With DFT (LDA), we obtain for the perovskite modification of KTaO3 ((110) film at 0% biaxial strain, space group Pm-3m, pseudocubic axes a ≤ b, single domain at 0 K and fixed strain) (remark: the same calculation in r2SCAN+rVV10 missed its lab check; the soft mode is very sensitive to the pseudopotentials) an out-of-plane differential permittivity averaged over fields from −1 to +1 MV/cm of 130, an out-of-plane induced polarization at 1 MV/cm of 11.39 μC/cm2 and an out-of-plane energy storage density at 1 MV/cm of 5.10 J/cm³.

Calculations on a gain peak (mostly the symmetric Ge-H stretch of GeH3 bonded to Si) in the infrared difference spectrum (after less before, reacting groups only, field normal to the surface, 20 cm-1 line width) of the step Ge2H6(g) → GeH3* + GeH3* (at an adatom and the nearest rest atom (bare Si and bare Si)) on clean Si(111) 2×2 adatom reconstruction (simulation cell of 1.5 nm²) with r2SCAN+rVV10 (remark: not checked against measurements; the product may have lower forms) yield a ΔIIR gained per cell (equal-height single line) of 76 km/mol.

Calculations on the reaction B-O + HBr → B-Br + H-O of one molecule with one B-O bond in Si28B6P4O75 glass (a borophosphosilicate with Si, B and P in the atomic proportions 14:3:2) (for cleavage of one typical 1.35 Å bond between the B under attack (bound to 3 O) and the departing O (bound to 1 B and 1 Si, bond angle 142°)) with r2SCAN+rVV10 (remark: barely checked against measurements; the glass is a bond-switching model; probably about 0.2 eV too low, to judge by coupled cluster on molecules; the highest of 2 saddles) yield a relative TS energy ΔETS (w.r.t. the gas-phase reactant and guest-free glass) of 1.51 eV and a reaction barrier measured from the molecule's most stable state beside the bond of 1.59 eV.

With rev-vdW-DF2, we obtain for Mo/N-terminated β-Mo2N(001) with adsorbed Mo(PF3)4 (remark: this method missed its lab check; some starts fell apart, so it may be short-lived) a reaction energy to form it from solid molybdenum and gaseous HF, PH3 and H2 of -10.00 eV.

With RPBE//rev-vdW-DF2, we obtain for the reaction Pt(CH2CHCH2)2* + O* → Pt(CH2CHCH2)(CH2CHCH)* + OH* on Pt(111) an activation barrier with respect to the separately adsorbed reactants of 1.22 eV.

With DD-RSH-CAM + a hydrogenic model with r2SCAN's band mass, we obtain for interstitial K in 2H-MoSe2 (P63/mmc) (remark: a lower state may be missing; this method missed its lab check) a (+/0) level relative to the valence band maximum of 1.33 eV and a (+/0) level's depth below the conduction band minimum of 0.05 eV.

Calculations on gaseous Zr(OtBu)2 (name: bis(tert-butoxo)zirconium) with G0W0@ωB97X-D3(BJ)//ωB97X-D3(BJ) (remark: not checked against measurements; spin-contaminated) yield an ionisation energy of occupied level 13, counted from the highest, degenerate levels grouped of 22.5 eV, an ionisation energy of occupied level 14, counted from the highest, degenerate levels grouped of 24.7 eV, an ionisation energy of occupied level 15, counted from the highest, degenerate levels grouped of 29.7 eV, an ionisation energy of occupied level 16, counted from the highest, degenerate levels grouped of 36.5 eV and an ionisation energy of occupied level 17, counted from the highest, degenerate levels grouped of 37.0 eV.

With hybrid DFT (HSE06), we obtain for a Ni-on-Al substitution in α-Al2O3 (R-3c, rhombohedral) (charge -2, spin 1/2, about C1 symmetry, nucleus: Ni with 4 O at 1.97 to 2.24 Å, part of the defect and with the most spin) (remark: transition-metal guests' couplings missed their lab check; much of the isotropic part may be the PAW potential's error; the orbital term is left out, and may be large) a ⁶¹Ni principal hyperfine coupling constant of smallest magnitude of -101 MHz, a nickel-61 hyperfine interaction tensor eigenvalue of second-largest magnitude of 114 MHz, a ⁶¹Ni A-tensor principal value of greatest magnitude of 209 MHz and a core-polarization component of the isotropic ⁶¹Ni HFCC of 87.5 MHz.

Calculations on polar orthorhombic (Pca21) Hf0.5Zr0.5O2 with Pr on 18.8% of the cation sites and compensating vacancies on 4.69% of the O sites (stress-free, one Hf13Zr13Pr6O61 SQS, monodomain, 1 = long axis, 3 = polarization direction with fluorite as the nonpolar reference) with DFT (r2SCAN) (remark: not checked against measurements; the polar phase is strongly distorted) yield a piezo coefficient d33 of -0.1 pm/V, a piezo coefficient d31 of -0.1 pm/V, a piezo coefficient d32 of -1.8 pm/V, a piezo coefficient d15 of 2.2 pm/V, a piezo coefficient d24 of 7.6 pm/V and an effective d33,f of a film clamped by its substrate, along c of -0.67 pm/V.

Calculations on the homogeneous gas reaction in which ZrH3Cl and BH3 swap ligands to yield ZrH4 and BH2Cl with ωB97X-D3(BJ) yield an entropy of reaction at 298 K and 1 bar of -1.2 J/(mol K) and a reaction zero-point energy change ΔE_ZPE of -3.4 kJ/mol.

With DFT-PBEsol, we obtain for the band of the up-and-down vibration of H bonded to three Mo (mixed with the in-plane vibration of H bonded to three Mo; one mode per cell) at the reacting site after the step NMe2* → MeN=CH2* + H* (earlier: NMe2 is adsorbed alone) on pristine Mo(110) slab (simulation cell of 1.1 nm²) (remark: not checked against measurements; the product may have lower forms) a surface-normal component of the infrared intensity per cell of 0.7 km/mol.

With transition-state theory on RPBE//r2SCAN+rVV10, we obtain for the reaction O-AlMeCl* + H2O → O-AlCl(OH)* + CH4 (co-reactant's ligand exchange; following O-H* + AlMe2Cl → O-AlMeCl* + CH4; the grafted Al is bonded to two O and one OH of the surface) on monoclinic ZrO2(001) bearing 7.5 bridging OH per nm² (hydroxylated) (simulation cell of area 1.07 nm²) (remark: r2SCAN+rVV10 missed its lab check on barriers; a higher saddle may lie on the way; the barrier may be largely the molecule's release from another site) a log10 k for the surface reaction of the adsorbed reactant (k in s⁻¹, 400 °C) of 7.2.

With r2SCAN on r2SCAN+rVV10 geometries, we obtain for a Ta atom (in C12H29N3Ta; bonded to 3 N, and to 2 O of the surface) of the adsorbed product of the step O-H* + Ta(NtBu)(NEt2)3 → O-Ta(NtBu)(NEt2)2* + HNEt2 on a-Ta2O5 (4.7 OH/nm²) (0.79 nm⁻² coverage) (remark: one small patch, and a learned potential made the glass; the surface is metastable, as it has a lower form; the product may have lower forms) a Bader atomic charge q(Ta) in the electronic ground state of 2.52 e, a Bader charge of Ta with the core hole (hole charge included) of 2.32 e and a number of electrons gained by the adsorbate on core-hole formation from Bader analysis, which overestimates the charge transfer of 0.23.

With DFT-PBEsol, we obtain for interfacial Pd in the Ir(111)/Ti-TiN(111) coincidence interface (Ti-terminated TiN) (one solute per 1.02 nm² of interface, lattice-matched at 16:13 surface cells with a 13.9° twist, mismatch strain of 0.8% and 0.8% taken up by TiN) (remark: not checked against measurements; an idealized interface, with no sites tried inside the TiN) a min E_seg vs. substitutional solute in bulk Ir (E_seg < 0: segregation favored) of -0.29 eV.

Calculations on the reaction B(C2H5)2* → BC2H5* + H* + C2H4(g) (β-hydride elimination; the group's β H atom goes to a surface Ge atom that is three or more bonds from its site) at the two atoms of one dimer (Ge-B(C2H5)2 and Ge-H) on otherwise clean Ge(001)-(2×1) surface (surface supercell of 2.56 nm²) with HSE06-D3(BJ)//r2SCAN+rVV10 (remark: not checked against measurements) yield a reaction energy with products at infinite separation of 2.62 eV.

Calculations on the band of the symmetric Mo-Cl stretch of Cl bonded to Mo (one mode per cell) at the reacting site after the step O-H* + O-MoOCl3* → (O)2MoOCl2* + HCl (earlier: MoOCl4 binds at O-H and loses Cl as HCl) on amorphous SiO2 with a surface OH density of 4.1 nm⁻² (simulation cell of 1.5 nm²) with r2SCAN+rVV10 (remark: one small patch, and a learned potential made the glass; the product may have lower forms; less sure, as it couples to atoms that were held) yield a contribution of the assigned motion to the band of 76 %.

With HSE06+D3(BJ), we obtain for an O vacancy with added 2 H near the interface of amorphous HfO2 on monolayer WS2 (1.1 Å into the amorphous HfO2 from interface 1) (remark: one site in one model; one charge is only metastable; the passivant doesn't stay bonded at the defect; the defect moves or rebonds away from this site; this method missed its lab check) a thermodynamic charge transition level ε(+4/+3) relative to the valence band maximum of monolayer WS2 of 3.12 eV.

Calculations on the band of the torsion of OH bonded to Ga (mixed with the Ga-O stretch of OH bonded to two Ga; the lower in wavenumber of 2 such; 2 modes per cell) on hydroxylated β-Ga2O3(010) surface with 5.8 terminal and 5.8 bridging OH groups per nm² (simulation cell of 1.4 nm²) with r2SCAN+rVV10 (remark: such values missed their lab check in r2SCAN+rVV10; noisy force constants; less sure, as it couples to atoms that were held) yield a mean harmonic wavenumber weighted by IR intensity of 441 cm^-1.

Calculations on the Pd interstitial in trigonal YOF with DD-RSH-CAM (remark: a lower state may be missing; this method missed its lab check on levels) yield a ZPL (h⁺ capture at q = 0) of 4.77 eV, a reorganization energy for hole capture by the q = 0 defect of 1.26 eV, a mean phonon energy Eph for capture of a hole by the 0 charge state of 59 meV, a lower bound to the Huang-Rhys S factor for hole capture at a centre in charge state 0 of 21.1, a classical barrier for nonradiative hole capture in charge state 0 of 2.45 eV and a peak photon energy emitted if hole capture by the 0 charge state is radiative of 3.51 eV.

With dielectric-dependent range-separated hybrid r2SCAN, we obtain for OH on S's site in free-standing monolayer SnS (puckered) (remark: the defect holds the carrier little better than the perfect sheet does; an unsure charge correction; such values missed their lab check) a (−/2−) level relative to the valence band maximum of 3.12 eV, a (−/2−) level's depth below the conduction band minimum of -0.03 eV and a vacuum-referenced (-1/-2) charge transition level of -2.55 eV.

With DFT (r2SCAN), we obtain for a Sb-on-Hf substitution in HfSiO4 (I41/amd, tetragonal) (net magnetization 0 μB (q = +1), 1 μB (q = 0)) (remark: one charge is never the lowest (negative U)) a mass-weighted displacement ΔQ between charge states +1 and 0 of 1.73 amu^½ Å and a maximum ionic displacement between the +1 and 0 charge states of 0.11 Å.

With transition-state theory with Eckart tunneling on r2SCAN-D4//ωB97X-D3(BJ), we obtain for Sn(CH3O)Cl3 + CH3OH → Sn(CH3O)2Cl2 + HCl (gas-phase protonolysis) (remark: the same calculation in ωB97M-V missed its lab check on rates) a common logarithm of the high-pressure limiting rate coefficient in cm³ molecule⁻¹ s⁻¹ at 100 °C of -19.0, a common logarithm of the high-pressure limiting rate coefficient in cm³ molecule⁻¹ s⁻¹ at 200 °C of -18.0, a common logarithm of the high-pressure limiting rate coefficient in cm³ molecule⁻¹ s⁻¹ at 300 °C of -17.4 and a common logarithm of the high-pressure limiting rate coefficient in cm³ molecule⁻¹ s⁻¹ at 400 °C of -17.0.

Calculations on a complex of a F-on-O substitution and a Ti-on-Hf substitution in ordered Hf0.5Zr0.5O2 (Pc, monoclinic) (polar orthorhombic phase, Hf and Zr in alternate (001) planes, charge -1, spin 1, on the O site with 2 Hf and 1 Zr at a mean 2.11 Å, about C1 symmetry, nucleus: Hf with 7 O at 2.06 to 2.29 Å, 3.5 Å from the atom with the most spin) with r2SCAN on HSE06 geometries (remark: hardly checked against measurements for such a metal; the isotropic part lacks core polarization) yield an isotropic component of the ¹⁷⁷Hf hyperfine tensor of 2.74 MHz and a ¹⁷⁷Hf dipolar HFC A_dip (A∥ = A_iso + 2A_dip) of 0.14 MHz.

With rev-vdW-DF2, we obtain for O2 adsorbed on Ir(111) precovered with 1.9 hfac per nm² (1.61 nm² cell, hfac: hexafluoroacetylacetonate) a d(O_ads–Ir_surf), shortest of 1.98 Å and an adsorbate O–O bond length of 1.46 Å.

Calculations on a Si dangling bond (backed by three Si, a centre of the Pb family) with added Cl near the interface of Si2N2O on a Si(001) substrate (0.9 Å on the silicon side of interface no. 1) with DFT (r2SCAN) (remark: one site in one model; the site was built around H, so may be tight; a lower structure may be missing; not checked against measurements) yield an energy released on binding a free Cl atom, with the defect in charge state 0 both before and after of 2.78 eV, a binding energy relative to an isolated Cl atom with the Fermi level at the Si valence band maximum (positive = bound) of 2.78 eV, a binding energy relative to an isolated Cl atom with the Fermi level at Si midgap (positive = bound) of 2.78 eV and an E_bind (isolated Cl atom reference, EF = E_CBM(Si), > 0 if bound) of 2.78 eV.

Calculations on the reaction Si2Cl6* → 2 SiCl3* on Si-terminated tetragonal MoSi2(112) precovered with 3.2 N(CH3)2 per nm² (A = 1.24 nm²) with r2SCAN+rVV10//rev-vdW-DF2 (remark: the same calculation in rev-vdW-DF2 missed its lab check on clean surfaces' barriers; the clean surface's value is doubtful; DFT didn't follow the whole path; further bonds break past the saddle) yield a difference in gas-referenced transition-state energy between the covered and clean surfaces (covered − clean) of 1.28 eV.

Calculations on Be migration by the vacancy mechanism in HfN (Fm-3m) (on N's site, paired with a vacancy of N) with optB86b-vdW on r2SCAN geometries (remark: not checked against measurements; activation energies built on it missed their lab check) yield a 3D migration barrier of 3.96 eV and an E_saddle,max (solute hops) − E_min (solute–vacancy pair) of 3.96 eV.

Calculations on a shorted capacitor of wurtzite Al0.67Sc0.33N (0001) on Ti-ended TiN(111) and under W(110) (8 cation planes thick, ordered alloy with zigzag chains of the rarer cation, rock-salt TiN and bcc W strained to fit the film, abrupt single-domain model, polarized toward the top interface) with LDA on r2SCAN+rVV10 geometries (remark: the same calculation in HSE06 missed its lab check; the bottom electrode is strained by up to 5.6%) yield a conduction-band offset from the electrode Fermi level (P away from the interface) of 0.49 eV, an electron barrier height for polarization directed toward the interface of 1.18 eV, a hole injection barrier at the electrode from which the polarization points away of 2.34 eV and a hole SBH at the interface on the head side of the polarization vector of 1.66 eV.

With r2SCAN+rVV10//rev-vdW-DF2, we obtain for CH3CCHC(CH2)O* → CH2C(O)CHC* + CH3* on Al-terminated Ni2Al3(10-11) (remark: the same calculation in rev-vdW-DF2 missed its lab check) an ETS − EIS, with the adsorbed reactant as initial state of 0.99 eV.

Calculations on thermal (plasma-free) ALD of Ru on Ru(10-11), Ru(chd)(CO)3 + H2O chemistry (doses: 10 Pa for 2 s then 100 Pa for 10 s, with 5 s purges, chd: 1,3-cyclohexadiene) with a mean-field microkinetic model on optB88-vdW//rev-vdW-DF2 (worse than guessing on published processes) (remark: this model missed its lab check; the precursor already loosens a ligand as it lands; the model has no sink for the precursor's carbon, so any that stays limits growth) yield a lower limit of the ALD temperature window (scanned from 50 to 400 °C) of 50 °C.

Calculations on the reaction F* + BF2* → BF3 (ligand's removal by a reducing agent's fragment; following BF3 → BF2* + F*; the grafted B is bonded to three Ta of the surface) on clean tantalum (110) surface (surface supercell of 1.23 nm²) with transition-state theory on rev-vdW-DF2//r2SCAN+rVV10 (remark: not checked against measurements; the products lie above the transition state) yield a log10 of the rate constant in s⁻¹ at 100 °C of 3.1, a log10 of the rate constant in s⁻¹ at 200 °C of 5.0, a log10 of the rate constant in s⁻¹ at 300 °C of 6.2 and a log10 of the rate constant in s⁻¹ at 400 °C of 7.1.

Calculations on Be on B's site next to Be on B's site in h-BN (P63/mmc) (at the measured lattice, charge +1, spin 3/2, about C1 symmetry, nucleus: B with 3 N at 1.42 to 1.45 Å, 3.12 Å from the atom with the most spin) with hybrid DFT (HSE06) (remark: in a test radical the isotropic part was over 25% off the all-electron value) yield an a_iso(¹¹B) of -8.73 MHz and a dipolar hyperfine coupling T of ¹¹B (A∥ = a_iso + 2T) of -1.51 MHz.